DFT results

* 3C-SiC [F4̄3m], interstitial Cu diffusion, path: the lowest for long-range travel, charge +1: DFT-PBEsol (remark: not checked against measurements) ΔP_min, lowest principal value of the transition-state elastic dipole tensor less the orientational average of the ground-state one (P > 0 for expansion) -4.2 eV, intermediate principal component of the activation elastic dipole, saddle point minus orientation-averaged ground state (positive if it expands the crystal) 5.7 eV, largest principal value of the saddle-point elastic dipole tensor relative to the orientationally averaged ground-state dipole tensor (positive for lattice expansion) 5.7 eV